Computed values

1. Ca atom dissolved interstitially in amorphous Al3O3N, charge state 0, averaged over the lowest-energy site in each cell: r2SCAN+rVV10 on r2SCAN geometries (remark: not checked against measurements; a learned potential made the glass) insertion energy relative to bulk Ca -0.18 eV, solution energy with a gas-phase Ca atom as reference -2.42 eV
2. Co in place of one Ru atom in the top plane of the Ru(10-10) surface: RPBE on rescaled rev-vdW-DF2 geometries (remark: the same calculation in rev-vdW-DF2 missed its lab check on pure metals; its moment differs between functionals, so its structure may too) substitutional formation energy referenced to ferromagnetic solid Co and to solid Ru -0.10 eV
3. In-Zn-O in the amorphous phase (In:Zn at. ratio 1:3), Zn atom (bonded to 4 O; 3.90 Å from the defect) (the lower in coupling of 2 such) at an O vacancy with one H 3.5 Å away (charge -1; as H on metal; the missing O was bonded to 1 In and 3 Zn; the metals nearest to the vacant site are Zn at 1.5 Å, Zn at 2.0 Å, Zn at 2.1 Å, In at 2.1 Å and In at 3.5 Å): HSE06 on r2SCAN geometries (remark: such values missed their lab check; a learned potential made the glass; it may ionize in a larger cell; metals trap two of the electrons, and in HSE06 such forms are almost never as stable as charge +1; the sign means little, as η is near 1) C_Q(⁶⁷Zn) -19.7 MHz
4. indium phosphide in F-43m, ordered alloy with cadmium at a site fraction x = 1/8 on the indium sublattice, electrically neutral F-43m cell of In7CdP8, shear loading along [11-2] on (111), fully relaxed apart from the imposed shear: r2SCAN meta-GGA stored elastic energy under 21% shear deformation 61.0 meV atom⁻¹, stored elastic energy under 24.5% shear deformation 80.8 meV atom⁻¹, stored elastic energy under 28% shear deformation 102.4 meV atom⁻¹, stored elastic energy under 31.5% shear deformation 125.5 meV atom⁻¹, stored elastic energy under 35% shear deformation 149.6 meV atom⁻¹, stored elastic energy under 38.5% shear deformation 174.6 meV atom⁻¹
5. hexagonal silicon carbide in P6_3mc, cleavage along the (10-10) plane, 6H polytype, a cut that shares one atomic plane's atoms between the two sides, with Si and C outermost on both sides: r2SCAN meta-GGA (remark: this cut was chosen for its relaxed work, and a flat one may break fewer bonds; on a k-mesh that may miss the band edges) theoretical band gap at a rigid opening of 1.05 Å 0.86 eV, theoretical band gap at a rigid opening of 1.4 Å 0.34 eV, theoretical band gap at a rigid opening of 1.9 Å 0.23 eV, theoretical band gap at a rigid opening of 2.6 Å 0.09 eV, theoretical band gap at a rigid opening of 3.6 Å 0.24 eV
6. hydrogenated amorphous silicon, with 10% H (modelled as H12Si108), reaction Si-H + CH3OH → Si-OCH3 + H2 of one molecule with one Si-H bond, at one 1.5 Å bond picked for a low transition state, with the attacked Si bonded to H at 1.50, Si at 2.32, Si at 2.36 and Si at 2.37 Å, and the leaving H to 1 Si: r2SCAN on r2SCAN+rVV10 geometries (remark: barely checked against measurements; a learned potential made the glass; some cells of the glass have a lower form; probably about 0.2 eV too low, to judge by coupled cluster on molecules) E_TS (vs. free gas + empty glass) 1.64 eV
7. reaction [Zr(OH)4(H2O)2] + C4H7NO4 ⇌ [Zr(C4H5NO4)(OH)2(H2O)2] + 2 H2O in aqueous solution, ligand, in any protonation state: iminodiacetate: ωB97M-V/SMD//B3LYP-D4 with 12 explicit outer waters plus a DLPNO-CCSD(T) correction found without them (remark: not checked against measurements, and ωB97M-V/SMD's mean absolute error on binding constants is 2.5 log units) decimal logarithm of the equilibrium constant K at 25 °C 12.1
8. In-Ga-Zn oxide (amorphous, 3:1:2 metal atomic ratio), O atom (bonded to 2 In and 2 Zn; 2.84 Å from the defect) at an O vacancy (charge +2; the missing O was bonded to 3 In; nearest metals In at 2.5 Å, In at 2.6 Å, In at 3.0 Å, Zn at 3.2 Å and Zn at 3.4 Å): LAK on r2SCAN geometries (remark: such values missed their lab check; a learned potential made the glass) oxygen-17 quadrupolar coupling C_Q -2.72 MHz
9. aminated monoclinic HfO2(001), with 3.8 bridging NH2 and 3.8 bridging OH per nm², C atom (in C7H5CoO2; bonded to H, 2 C and Co; one of 5 alike) of reacted CoCp(CO)2 (turned into C7H7CoNO2 (with NH2 from the slab, on Hf)), coverage 0.95 per nm²: r2SCAN+rVV10 (remark: the surface is metastable, as it has a lower form; other products may be lower) d(C–H) 1.08 Å, shortest C–C bond 1.41 Å, maximum C–C bond length 1.43 Å, d(C–Co) 2.10 Å, perpendicular height above the outermost heavy atom of the adsorbate-free substrate 4.2 Å
10. WOF4* + H* → WOF3* + HF* on Si-terminated tetragonal WSi2(112) at a precoverage of 7.2 H/nm², cell cross-section 1.24 nm^2: r2SCAN+rVV10//rev-vdW-DF2 (remark: the same calculation in rev-vdW-DF2 missed its lab check on clean surfaces' barriers; the layer rearranges into a higher form than its reference, and a lower one may exist) reaction barrier referenced to the separately adsorbed reactants 1.47 eV
11. tetragonal dititanium nitride in P4_2/mnm, Cd in solid solution, Δμ_i ≤ 0 and vacancy E_f ≥ 0 as the only bounds on the rich limits, no limits from other compounds: r2SCAN meta-GGA (remark: this method missed its lab check; this route is in doubt) activation energy for Ti-vacancy-mediated diffusion at equilibrium under Ti-rich conditions, referenced to the most stable site 5.20 eV, activation energy for Ti-vacancy-mediated diffusion at equilibrium under N-rich conditions, referenced to the most stable site 3.00 eV
12. wurtzite AlN(0001) capacitor with Ru(0001) electrodes under short-circuit boundary conditions, 8 cation planes thick, hcp Ru strained to fit the film, abrupt single-domain model, with 1/3 H added for each outermost cation at its top interface: LDA on r2SCAN+rVV10 geometries (remark: not checked against measurements) energy difference between polarization states (up minus down) -0.40 J/m2
13. orthorhombic nickel monosilicide in Pnma, carbon hopping between interstitial positions, [010] direction, where diffusivity is lowest: r2SCAN + harmonic transition-state theory (remark: not checked against measurements; one hop wasn't confirmed by a DFT saddle, so a barrier may be higher; reaching this path from the most stable site may cost more) base-10 logarithm of the diffusivity D (m²/s) at 100 °C -21.5, base-10 logarithm of the diffusivity D (m²/s) at 400 °C -14.7, base-10 logarithm of the diffusivity D (m²/s) at 800 °C -11.5, effective activation energy of diffusivity, −k_B d(ln D)/d(1/T), at 400 °C 1.14 eV, log10 D_0 (D_0 in m²/s, T = 400 °C) -6.1
14. Al substituting for Mo at the coincidence interface of tetragonal MoSi2(110) with TiN(001), substituting on the most compressed Mo site, one solute atom per 1.06 nm², matched at 6:12 surface cells, rotated by 1.7°, TiN strained by 2.7% and -3.8%: r2SCAN meta-GGA (remark: not checked against measurements; an idealized interface, with no sites tried inside the TiN; a lower, rearranged form isn't counted) segregation energy from substitutional solution in the MoSi2 bulk (negative when the solute is bound) -0.49 eV
15. SiH2I2* → SiH2I* + I* on Co/Si-terminated CoSi(100) with 5.1 I/nm² preadsorbed, cell cross-section 1.17 nm^2: RPBE//rev-vdW-DF2 (remark: not checked against measurements; it may split as it lands; the layer rearranges into a higher form than its reference, and a lower one may exist; the search may have missed a lower arrangement of the layer) Δ_rE for separately adsorbed species 2.28 eV
16. Zn-Te bond breaking by H2O in the water-solvated Zn(OH)(H2O)2-TeH cluster model of ZnTe, hydrolysis pathway, in pure water, 3 extra water molecules treated explicitly: LC-ωPBE-D3(BJ)/SMD//B3LYP-D4 (remark: this method missed its lab check; the vibrations don't confirm a saddle; the metal has fewer neighbors than in many solids, so may react far more easily than its film; the metal may hold too few waters; ωB97M-V's barriers on metals are below measured ones) Gibbs free energy barrier at 25 °C (largest rise from the reactants or any preceding minimum) 49.5 kJ mol⁻¹, log10 of the reaction rate per bond in 1/s from the Eyring equation for pure water at 25 °C 4.1